DFT results

Compound; Theory; Ground-state spin degeneracy 2S+1
gaseous Co(NH2NH)(EtCp); ωB97M-V//ωB97X-D3(BJ); 2